| Formula | Symmetry | System | Functional | Remark | Result |
|---|---|---|---|---|---|
| Ra<sub>3</sub>Ge<sub>2</sub>Si<sub>2</sub>Se | I4cm | - | r2SCAN+rVV10 | - | magnetic moment per atom 0.0 μB per atom |
| IrS2 | Pnma | - | HSE06 hybrid DFT | - | valence band complexity factor N<sub>v</sub>*K* from HSE06 3.5; smallest eigenvalue of the HSE06 hole effective mass tensor 1.12 mₑ; HSE06 hole effective mass along the heaviest direction 3.73 mₑ; minimum vertical separation between the two highest valence bands near the VBM (HSE06) 0.02 eV; assured hole complexity factor calculated with the HSE06 hybrid functional 3.5; assured valence-band density of states effective mass at the HSE06 level 3.70 mₑ |
| Al<sub>2</sub>HfO<sub>5</sub> | Pbam | - | r2SCAN meta-GGA | - | bulk elastic modulus 214 GPa |
| copper(II) metasilicate | P6<sub>3</sub>/m | (13-40) surface | r2SCAN+U+rVV10 | perhaps lowered by a distortion | surface energy γ 0.2 J/m² |
| MgThGe3O9 | R-3 | - | DD-r2SCANH with spin-orbit coupling | - | DD-r2SCANH minimum direct gap minus fundamental gap 0.23 eV |
| Ni<sub>3</sub>Si<sub>5</sub>P | P3m1 | - | r2SCAN meta-GGA | - | magnetic moment per atom 0.0 μB per atom |
| TaW<sub>2</sub>N<sub>3</sub> | P3<sub>1</sub>21 | - | a learned potential, on slabs that it relaxed and DFT didn't | - | average surface energy of the equilibrium crystal shape from slabs relaxed with a machine-learned potential rather than DFT 2.61 J/m²; surface area share of the dominant form in the equilibrium morphology (slabs relaxed by ML potential, not DFT) 30 %; equilibrium crystal shape (ECS) flatness (slabs relaxed by ML potential, not DFT) 1; equilibrium crystal shape (ECS) elongation from MLFF-relaxed slabs without DFT relaxation 1; ECS sphericity from MLFF-relaxed slabs without DFT relaxation 0.95 |
| MgV2O6 | C2/m | - | HSE06 hybrid DFT | - | magnetic moment per atom 0.0 μB per atom |
| CuNbO3 | C2/m | (20-1) surface | r2SCAN meta-GGA | - | ionization potential 5.2 eV |
| PbCd<sub>2</sub>Zn<sub>4</sub>In<sub>8</sub>Se<sub>20</sub> | P1 | - | r2SCAN+rVV10 | - | magnetic moment per atom 0.0 μB per atom |
| KLi9Ba17Sc9Si18 | Pmm2 | (001) surface | r2SCAN+rVV10 | - | surface energy γ 0.4 J/m² |
| Rh<sub>5</sub>Pt<sub>2</sub> | R-3m | (0001) surface | RPBE | - | DFT-RPBE adsorption energy E<sub>ads</sub> of H -0.13 eV |
| CaHf4N6 | P2/m | neutral N vacancy | r2SCAN meta-GGA | - | total magnetic moment difference (cell with one vacancy minus perfect cell) 0.00 μB |
| AlSi<sub>2</sub>P | R3m | - | r2SCAN+rVV10 | - | shear modulus 58 GPa; elastic modulus (E) 145 GPa |
| Lu<sub>2</sub>YC | P3m1 | - | r2SCAN+D4 | - | ΔH<sub>f</sub> -0.3 eV atom⁻¹ |
| Mn2Ni3Sn2 | P-4m2 | - | r2SCAN meta-GGA | - | shear modulus 53 GPa; elastic modulus (E) 139 GPa |
| Ti<sub>3</sub>TaN<sub>4</sub> | P4/mmm | - | a learned potential, on a structure that the potential relaxed and DFT didn't | - | volume of the MLFF-optimized structure without DFT optimization 9.71 Å³/atom; formation energy from a machine-learning potential on its own relaxed structure without DFT relaxation -1.605 eV atom⁻¹; MLP-predicted formation energy with respect to competing phases for a structure relaxed by the MLP only, without DFT 61 meV atom⁻¹ |
| CuGeAsS | R3m | interstitial H | r2SCAN, against HSE06's band edges | - | formation energy of interstitial H⁺ with the Fermi level at the valence band maximum 1.34 eV |
| MgZr4N5 | I4/m | - | r2SCAN meta-GGA | 100% if the elements aren't told apart | percentage of total facet area from the dominant form in the equilibrium morphology 67 % |
| hexaindium heptasulfide | P2<sub>1</sub>/m | - | HSE06 hybrid DFT | - | ΔH<sub>f</sub> -0.6 eV atom⁻¹ |
| Rb<sub>2</sub>Mg<sub>7</sub>Mo<sub>12</sub>O<sub>32</sub> | R-3m | - | r2SCAN meta-GGA | - | shear modulus 65 GPa; elastic modulus (E) 168 GPa |
| YSc4SbAs4 | I4/m | - | r2SCAN meta-GGA | - | density ρ 5.11 g cm⁻³; energy relative to competing phases 68 meV atom⁻¹; energy of cohesion 4.91 eV atom⁻¹; total density of states (TDOS) at E<sub>F</sub> 0.11 per eV per atom |
| CsGaTiO<sub>4</sub> | Pna2<sub>1</sub> | - | r2SCAN meta-GGA | - | density ρ 3.97 g cm⁻³; energy relative to competing phases -22 meV atom⁻¹; energy of cohesion 5.43 eV atom⁻¹ |
| Ba<sub>2</sub>Sr<sub>4</sub>C<sub>9</sub> | C2/m | - | r2SCAN meta-GGA | - | shear modulus 21 GPa; elastic modulus (E) 57 GPa |